Calculated properties

1. Nb2NiAl8 (P4/mmm): DFT (LDA) average volume per atom 15.0 Å^3/atom
2. ZrMoSe3Te (P3m1), P = 4 GPa: optB88-vdW DOS within ~0.2 eV of EF 0.480 states/eV per atom
3. Sr2Mn2OSe2F2 (I4/mmm): PBEsol+SOC magnetic moment per atom 0.00 μB/atom
4. corundum V2O3 (R-3c): PBEsol+SOC DOS within ~0.2 eV of EF 0.311 states/eV per atom, maximum atom-resolved spin moment 1.010 μB, maximum absolute site-resolved orbital moment m_orb 0.011 μB [observed: ordered moment 1.2 μB (for V)]
5. MgAl2HfN4 (P2/m): DFT-PBEsol enthalpy of formation -1.37 eV atom⁻¹
6. RbNaZnO2 (C2/m): PBE0 calculated energy gap 3.85 eV
7. HfScTa2Ga2 (Imma): optB88-vdW DOS within ~0.4 eV of EF 0.772 states/eV per atom
8. Ga4Bi2AsSb (P3m1): DFT-r2SCAN enthalpy of formation -0.12 eV atom⁻¹
9. HfTiS6 (Pm): LDA+U average volume per atom 18.5 Å^3/atom
10. BaN6 (Fddd): r2SCAN+D3(BJ) reciprocal of the direction-averaged inverse hole effective mass 5.186 mₑ
11. Ti2WPd (Immm): DFT-r2SCAN length of lattice vector a 4.438 Å, b 4.441 Å, lattice parameter c 6.280 Å, mass per unit volume 10.36 g/cc, average nearest-neighbor distance ⟨dNN⟩ 2.718 Å, average distance between Pd and its 8 nearest neighbours 2.719 Å
12. Ti2GaAl3 (Cmmm): DFT-r2SCAN mass per unit volume 4.373 g/cc, average nearest-neighbor distance ⟨dNN⟩ 2.704 Å, length of lattice vector a 3.910 Å, b 12.04 Å, lattice parameter c 3.975 Å, average Ga-site bond length (12 nearest neighbors) 2.794 Å
13. Mg2Hg2Se3Te (R3m), +2% (11-20) biaxial strain, out-of-plane dimension fixed: DFT-r2SCAN lowest ω_opt(Γ) (< 0 if imaginary) 19.56 cm^-1
14. In2Ga2S3Te (Cm): HSE06+D3(BJ) electron band mass 0.19 mₑ
15. SnSi3 (Cmcm), -1% equibiaxial strain in (001): LAK DOS within ~0.2 eV of EF 0.069 states/eV per atom
16. In4Sb3Se (I-42m): SevenNet-0 (machine-learned potential) average volume per atom 36.2 Å^3/atom